DFT results

Task: estimate the PBEsol ΔSCF on r²SCAN+rVV10 geometries result for a C atom (bonded to 3 H and Si; one of 3 alike) of intact adsorbed SiHMe3 on a-Al2O3 (7.2 F/nm²) (at a coverage of 0.90/nm²) (remark: not checked against measurements; one small patch, and a learned potential made the glass; the surface is metastable, as it has a lower form).
Answer: core-level C 1s binding-energy shift (relative to C bonded to 3 H and Si in gaseous SiHMe3) 0.33 eV

Q: What does RPBE ΔSCF on r²SCAN+rVV10 geometries give for a C atom (in a molecule with no bond to the surface; bonded to 3 H and O; 3.7 Å above the adsorbate-free surface's top heavy atom; one of 3 alike) of intact adsorbed Hf(OMe)4 on Ru(0001), with a full layer of H in fcc hollows (coverage 0.99 per nm²) (remark: not checked against measurements; the hole is probably overscreened in this small cell)?
A: The core-level C 1s binding-energy shift (relative to C bonded to 3 H and O in gaseous Hf(OMe)4, after adding the adsorbate-free surface's work function) is -1.07 eV.

Q: What does PBEsol ΔSCF on r²SCAN+rVV10 geometries give for a C atom (bonded to 3 H and C; one of 4 alike) of intact adsorbed SiH3(NiPr2) on bare Ge(100) in the p(2×2) buckled-dimer reconstruction (at a coverage of 0.78/nm²) (remark: not checked against measurements)?
A: The C 1s binding energy shift relative to C bonded to 3 H and C in gas-phase SiH3(NiPr2) is -0.27 eV.

Task: estimate the HSE06 ΔSCF result for a C atom (bonded to 3 Si at 1.77 to 1.79 Å; 2.1 Å from the defect's centre; 2.0 Å into the 4H-SiC from the interface) at a Si vacancy (charge -2; spin moment 2 μB; 3.8 Å into the 4H-SiC from the interface) in a stack of SiO2 on 4H-SiC(11-20) (remark: atoms' shifts narrowly missed their lab check; one small model of the interface; the mean of any spin-split line).
Answer: C 1s XPS peak shift toward higher binding energy relative to the mean line inside defect-free 4H-SiC -2.59 eV

Task: estimate the HSE06 ΔSCF on r²SCAN+rVV10 geometries result for a C atom (bonded to H, C and N; one of 2 alike) of intact adsorbed 1,3-dimethylimidazol-2-ylidene on hydroxylated monoclinic ZrO2(-111), with 4.5 bridging OH per nm² (coverage 0.75 per nm²) (remark: not checked against measurements; a bond of the surface opens).
Answer: core-level C 1s binding-energy shift (relative to C bonded to H, C and N in gaseous IMe) 0.00 eV

Q: What does PBEsol ΔSCF on r²SCAN geometries give for As on B's site next to C on As's site in cubic BAs [F-43m] (charge -1, atom: C with 3 B at 1.63 to 1.68 Å and 1 As at 2.16 Å, part of the defect) (remark: such values missed their lab check; one k-point can split like atoms by about 0.3 eV; less sure, as charge may have moved towards the hole)?
A: The C 1s XPS chemical shift vs. C on the As site (q = -1) is -0.76 eV.

Task: estimate the PBEsol ΔSCF on r²SCAN+rVV10 geometries result for a C atom (bonded to O and S, and to 2 Mo of the surface) of intact adsorbed COS on bare Mo(110) slab (at a coverage of 0.89/nm²) (remark: not checked against measurements; partly dissociated, with a bond stretched by over 18%; at best metastable, as a reacted form is lower).
Answer: C 1s BE shift (adsorbate-free surface WF added, ref. C bound to O and S in COS gas) -5.44 eV

Q: What does HSE06 ΔSCF on r²SCAN+rVV10 geometries give for a C atom (bonded to 3 H and C; one of 4 alike) of intact adsorbed Si(OEt)4 on dried a-SiO2 slab with a free OH coverage of 1.4 nm⁻² and strained Si exposed at the surface (at a coverage of 0.69/nm²) (remark: not checked against measurements; one small patch, and a learned potential made the glass; the surface is metastable, as it has a lower form; at best metastable, as a reacted form is lower)?
A: The C 1s CLS referenced to C bonded to 3 H and C in the free Si(OEt)4 molecule is 0.57 eV.

Q: What does r²SCAN ΔSCF give for vanadium (V, which isn't a vacancy) on Si's site next to interstitial F in 4H-SiC [P63mc] (4H polytype, charge +2, on the Si site with 4 C at 1.88 to 1.89 Å, atom: C with 1 F at 1.46 Å and 3 Si at 1.87 Å, 1.5 Å from the defect) (remark: such values missed their lab check)?
A: The C 1s binding energy shift with respect to the corresponding site in the pristine bulk is 2.85 eV, the C 1s XPS chemical shift vs. the mean of all carbon sites in the defect-free crystal is 2.87 eV, the initial-state component of the carbon 1s XPS chemical shift, referenced to the same crystallographic site in the defect-free host is 2.49 eV and the final-state relaxation contribution to the C 1s BE shift from the perfect-lattice value at the same site is 0.36 eV.

Task: estimate the r²SCAN ΔSCF on r²SCAN+rVV10 geometries result for a C atom (in C5H7O2; bonded to H and 2 C, and to W of the surface) of the adsorbed product of the step Cu(acac)2 → Cu(acac)* + acac* on bare W(110) slab (at a coverage of 0.88/nm²) (remark: not checked against measurements; the product may have lower forms).
Answer: EB(C 1s) + Φ(adsorbate-free surface) − EB(C 1s of C bonded to 4 H in gas-phase CH4) -1.76 eV, C 1s binding-energy shift excluding final-state relaxation, with the pre-adsorption surface work function added (reference: C bonded to 4 H in gas-phase CH4) 2.44 eV and final-state (FS) term of the C 1s CLS (ref. C bound to 4 H in CH4 gas, adsorbate-free surface WF added) -4.20 eV

Q: What does HSE06 ΔSCF on r²SCAN+rVV10 geometries give for a C atom (bonded to 3 H and N; C-N 1.45 Å; one of 6 alike) of intact adsorbed Hf(NMe2)4 on hydroxylated MgO(111), with 13.1 bridging OH per nm² (coverage 1.09 per nm²) (remark: not checked against measurements)?
A: The C 1s core-level shift (CLS) vs. C bonded to 3 H and N in gas-phase TDMAH, averaged over 8 such atoms is -1.87 eV.

Q: What does RPBE ΔSCF on r²SCAN+rVV10 geometries give for a C atom (bonded to H and C, and to Ti of the surface; one of 2 alike) of intact adsorbed C2H2 on clean TiN(100) surface (at a coverage of 0.86/nm²) (remark: not checked against measurements)?
A: The C 1s CLS (ref. C bonded to H and C in gaseous C2H2, work function of the adsorbate-free surface added) is -6.32 eV.

Q: What does PBEsol ΔSCF on r²SCAN+rVV10 geometries give for a C atom (in C4CoO4; bonded to O and Co; C-O 1.14 Å, C-Co 1.78 Å; one of 4 alike) of reacted Co2(CO)8 (split into 2 × C4CoO4 (on Co and Si)) on CoSi2(111) without adsorbates, its outer trilayer consisting of one Co plane between two Si planes (at a coverage of 0.91/nm²) (remark: not checked against measurements; other products may be lower)?
A: The core-level C 1s binding-energy shift (relative to C bonded to O and Co in gaseous Co2(CO)8, a mean over 6 such atoms, after adding the adsorbate-free surface's work function) is -1.93 eV.

Q: What does PBEsol ΔSCF on r²SCAN+rVV10 geometries give for a C atom (in C6H16N, which has no bond to the surface; bonded to 2 H, N and C; one of 3 alike) of reacted NEt3 (turned into C6H16N (with H from the slab, with no bond to the surface)) on hydroxylated anatase TiO2(001), with 4.7 terminal OH per nm² (coverage 0.78 per nm²) (remark: not checked against measurements; the real surface's full reconstruction is left out; other products may be lower)?
A: The core-level C 1s binding-energy shift (relative to C bonded to 2 H, N and C in gaseous NEt3) is 1.14 eV.

Q: What does PBEsol ΔSCF on r²SCAN+rVV10 geometries give for a C atom (bonded to H and 2 C, and to 2 Co of the surface; one of 2 alike) of intact adsorbed (benzene)(1,3-cyclohexadiene)ruthenium on bare Co(0001) (coverage 1.19 per nm²) (remark: not checked against measurements; partly dissociated, with a bond stretched by over 18%)?
A: The core-level C 1s binding-energy shift (relative to C bonded to H, 2 C and Ru in gaseous Ru(C6H6)(chd), C-C 1.42 to 1.43 Å, C-Ru 2.13 Å, after adding the adsorbate-free surface's work function) is -0.49 eV.

Q: What does PBEsol ΔSCF on r²SCAN+rVV10 geometries give for a C atom (in C12H29N3Ta; bonded to N and 3 C) of the adsorbed product of the step O-H* + Ta(NtBu)(NEt2)3 → O-Ta(NtBu)(NEt2)2* + HNEt2 on amorphous HfO2 with 6.7 OH per nm² (coverage 0.84 per nm²) (remark: not checked against measurements; one small patch, and a learned potential made the glass; the product may have lower forms)?
A: The core-level C 1s binding-energy shift (relative to C bonded to N and 3 C in gaseous Ta(NtBu)(NEt2)3) is -0.82 eV.

Q: What does r²SCAN ΔSCF on r²SCAN+rVV10 geometries give for a C atom (bonded to 3 H and N; C-N 1.49 Å; one of 7 alike) of intact adsorbed Sn(NMe2)4 on bare β-Si3N4(0001) (coverage 0.67 per nm²) (remark: not checked against measurements; the surface is metastable, as it has a lower form)?
A: The shift in C 1s binding energy from that of C bonded to 3 H and N in tetrakis(dimethylamido)tin(IV) vapour is 0.56 eV, the initial-state contribution to the C 1s core-level shift relative to C bonded to 3 H and N in gas-phase Sn(NMe2)4 is 1.75 eV and the ΔEFS(C 1s) relative to C bonded to 3 H and N in gaseous Sn(NMe2)4 is -1.19 eV.

Q: What does r²SCAN ΔSCF on r²SCAN+rVV10 geometries give for a C atom (in C6H18HfN3; bonded to 3 H and N; 2.4 Å above the adsorbate-free surface's top heavy atom) of the adsorbed product of the step Hf(NMe2)4 → Hf(NMe2)3* + NMe2* on adsorbate-free β-Ga2O3(010) (at a coverage of 0.73/nm²) (remark: not checked against measurements; the surface is metastable, as it has a lower form; the product may have lower forms)?
A: The C 1s core-level shift (CLS) vs. C bonded to 3 H and N in gas-phase TDMAH, averaged over 8 such atoms is 0.29 eV, the initial-state part of the C 1s shift relative to C bonded to 3 H and N in gaseous Hf(NMe2)4, a mean over 8 such atoms is 1.31 eV and the screening contribution to the C 1s CLS relative to gas-phase TDMAHf (C bonded to 3 H and N, averaged over 8 such atoms) is -1.02 eV.

Task: estimate the r²SCAN ΔSCF on r²SCAN+rVV10 geometries result for a C atom (in C5H4; bonded to 2 C, and to 2 Cu of the surface) of the adsorbed product of the step C5H5* → C5H4* + H* (earlier: Cp is adsorbed alone) on bare Cu(111) slab (at a coverage of 1.14/nm²) (remark: not checked against measurements; the product may have lower forms).
Answer: core-level C 1s binding-energy shift (relative to C bonded to H and 2 C in gaseous CpH, C-C 1.35 to 1.46 Å, after adding the adsorbate-free surface's work function) -2.39 eV, initial-state part of the C 1s shift (relative to C bonded to H and 2 C in gaseous CpH, C-C 1.35 to 1.46 Å, after adding the adsorbate-free surface's work function) 1.19 eV and final-state (screening) part of the C 1s shift (relative to C bonded to H and 2 C in gaseous CpH, C-C 1.35 to 1.46 Å, after adding the adsorbate-free surface's work function) -3.58 eV

Q: What does r²SCAN ΔSCF on r²SCAN+rVV10 geometries give for a C atom (bonded to 3 H and Si; C-Si 1.88 Å) of intact adsorbed SiMe2(NMe2)2 on bare bixbyite In2O3(111) (coverage 0.56 per nm²) (remark: not checked against measurements)?
A: The C 1s binding energy shift relative to C bonded to 3 H and one Si in gas-phase SiMe2(NMe2)2 is 0.60 eV, the initial-state contribution to ΔEB(C 1s), referenced to the C site with one Si and 3 H neighbors in Si(CH3)2[N(CH3)2]2(g) is 1.51 eV and the ΔE_final(C 1s) (screening part of the BE shift, vs C bonded to 3 H and Si in gas-phase SiMe2(NMe2)2) is -0.91 eV.

Task: estimate the r²SCAN ΔSCF on r²SCAN+rVV10 geometries result for a C atom (bonded to H and 2 C, and to Rh of the surface; one of 4 alike) of intact adsorbed HfCp(NMe2)3 on bare Rh(111) slab (at a coverage of 1.01/nm²) (remark: not checked against measurements; partly dissociated, with a bond stretched by over 18%).
Answer: core-level C 1s binding-energy shift (relative to C bonded to H, 2 C and Hf in gaseous HfCp(NMe2)3, after adding the adsorbate-free surface's work function) -0.76 eV, initial-state part of the C 1s shift (relative to C bonded to H, 2 C and Hf in gaseous HfCp(NMe2)3, after adding the adsorbate-free surface's work function) 1.90 eV and final-state (screening) part of the C 1s shift (relative to C bonded to H, 2 C and Hf in gaseous HfCp(NMe2)3, after adding the adsorbate-free surface's work function) -2.66 eV

Q: What does RPBE ΔSCF on r²SCAN+rVV10 geometries give for a C atom (bonded to O and Co; one of 2 alike) of intact adsorbed Co(CO)3(NO) on Ir(111)-(2×2) with 0.25 ML of O in fcc sites (at a coverage of 0.98/nm²) (remark: not checked against measurements; partly dissociated, with a bond stretched by over 18%; at best metastable, as a reacted form is lower)?
A: The C 1s BE shift (adsorbate-free surface WF added, ref. C bound to O and Co in Co(CO)3(NO) gas) is -2.17 eV.

Q: What does RPBE ΔSCF on r²SCAN+rVV10 geometries give for a C atom (bonded to H and 2 C, and to Pd of the surface) of intact adsorbed Ru(EtCp)2 on bare Pd(111) slab (at a coverage of 0.95/nm²) (remark: not checked against measurements; partly dissociated, with a bond stretched by over 18%)?
A: The carbon 1s core-electron binding energy plus the adsorbate-free surface's work function, relative to C bonded to H, 2 C and Ru in gas-phase bis(ethylcyclopentadienyl)ruthenium(II) (1.43, 1.43 and 2.18 Å from its heavy neighbours) is -0.85 eV.

Q: What does PBEsol ΔSCF on r²SCAN+rVV10 geometries give for a C atom (bonded to H and 2 C; one of 5 alike) of intact adsorbed aniline on clean Cu2O(111) surface (at a coverage of 0.81/nm²) (remark: not checked against measurements; another termination may be more stable; the surface is metastable, as it has a lower form; includes a rearrangement of the slab; less sure, as electrons probably drifted into a level that the hole pulls down)?
A: The core-level C 1s binding-energy shift relative to C bonded to H and 2 C in gaseous aniline, a mean over 5 such atoms is -0.08 eV.

Task: estimate the r²SCAN ΔSCF on r²SCAN+rVV10 geometries result for a C atom (bonded to 3 H and Si; one of 3 alike) of intact adsorbed SiMe3(NMe2) on bare Ta(110) slab (at a coverage of 0.81/nm²) (remark: not checked against measurements; the hole is probably overscreened in this small cell; a charge-transfer final state, so the main line may lie higher).
Answer: core-level C 1s binding-energy shift (relative to C bonded to 3 H and Si in gaseous SiMe3(NMe2), after adding the adsorbate-free surface's work function) 0.52 eV and relaxation contribution to the C 1s XPS chemical shift (referenced to C with 3 H and one Si as bonded neighbors in TMSDMA vapor, work function of the surface before adsorption added) -1.38 eV

Q: What does HSE06 ΔSCF on r²SCAN+rVV10 geometries give for a C atom (in C4H12N2Zr; bonded to 3 H and N; one of 4 alike) of the adsorbed product of the step O-H* + O-Zr(NMe2)3* → (O)2Zr(NMe2)2* + HNMe2 (earlier: Zr(NMe2)4 binds at O-H and loses NMe2 as HNMe2) on hydroxylated h-La2O3(0001) with 10.0 OH nm⁻² (at a coverage of 0.83/nm²) (remark: not checked against measurements; one of several forms of this termination; the surface is metastable, as it has a lower form; the product may have lower forms; a little less sure, as it converged slowly)?
A: The C 1s core-level binding-energy shift relative to C bonded to 3 H and N in gaseous Zr(NMe2)4, averaged over 8 such atoms is -1.74 eV.

Q: What does r²SCAN ΔSCF on r²SCAN+rVV10 geometries give for a C atom (in C2H6Al; bonded to 3 H and Al; C-Al 1.96 Å) of reacted AlMe3 (split into C2H6Al (on O) and CH3 (on Zn)) on hydroxylated wurtzite ZnO(0001), with 5.6 bridging OH per nm² (coverage 0.92 per nm²) (remark: not checked against measurements; the slab has an unscreened polarization field; other products may be lower)?
A: The C 1s XPS chemical shift vs. gas-phase Al(CH3)3 (its C bonded to 3 H and Al) is -3.02 eV, the ΔBE_initial(C 1s) vs. C bonded to 3 H and Al in AlMe3(g) is -2.11 eV and the final-state (screening) contribution to the C 1s core-level shift relative to C bonded to 3 H and Al in gaseous AlMe3 is -0.91 eV.

Task: estimate the PBEsol ΔSCF on r²SCAN+rVV10 geometries result for a C atom (in C2H5N; bonded to 2 H and N, and to Ru of the surface) of reacted Ta(NMe2)5 (split into C8H24N4Ta (on Al and Ru), C2H5N (on Al and Ru) and H (on Ru)) on clean RuAl(110) surface (at a coverage of 1.00/nm²) (remark: not checked against measurements; other products may be lower).
Answer: C 1s XPS chemical shift vs. C bonded to 3 H and N in gas-phase Ta[N(CH3)2]5 (adsorbate-free surface work function added) -0.93 eV

Q: What does PBEsol ΔSCF on r²SCAN geometries give for a C atom (bonded to 5 Ti at 2.01 to 2.13 Å; 2.1 Å from the defect's centre; 2.0 Å into the electrode from the electrode's outer plane) at a Ti vacancy (in the electrode's outer plane) in a stack of monoclinic HfO2(001) sandwiched between Ti3AlC(001) electrodes (remark: atoms' shifts narrowly missed their lab check; one small model of the interface; atoms move off their sites; the stack's own moments are left out)?
A: The C 1s BE shift vs. the same atom without the defect is -0.27 eV, the initial-state component of the C 1s CLS vs. the same atom in the defect-free cell is -0.15 eV and the final-state term of ΔEB(C 1s) relative to the same atom in the defect-free model is -0.12 eV.

Q: What does HSE06 ΔSCF on r²SCAN+rVV10 geometries give for a C atom (in CH3; bonded to 3 H, and to Si of the surface) of reacted InMe3 (split into CH3In (on Ge and Si), CH3 (on Ge) and CH3 (on Si)) on bare Si0.5Ge0.5(100) slab with surface dimers buckled in a p(2 × 2) pattern (at a coverage of 0.82/nm²) (remark: not checked against measurements; one random arrangement of the alloy; other products may be lower)?
A: The chemical shift ΔEb of the C 1s core level relative to C with 3 H and one In as bonded neighbours in an isolated In(CH3)3 molecule is -0.52 eV.

Q: What does PBEsol ΔSCF on r²SCAN+rVV10 geometries give for a C atom (bonded to 3 H and In; C-In 2.17 Å) of intact adsorbed InMe3 on clean GaN(10-10) surface (at a coverage of 1.01/nm²) (remark: not checked against measurements; at best metastable, as a reacted form is lower)?
A: The chemical shift ΔEb of the C 1s core level relative to C with 3 H and one In as bonded neighbours in an isolated In(CH3)3 molecule is -1.11 eV.

Q: What does HSE06 ΔSCF on r²SCAN+rVV10 geometries give for a C atom (in C7H7O; bonded to H and 2 C; one of 5 alike) of reacted benzaldehyde (turned into C7H7O (with H from the slab, on Si)) on dimerized Si(100) (2×1) with a monolayer of H, one on each dimer atom (at a coverage of 0.85/nm²) (remark: not checked against measurements; other products may be lower)?
A: The core-level C 1s binding-energy shift (relative to C bonded to H and 2 C in gaseous benzaldehyde, a mean over 5 such atoms) is -1.65 eV.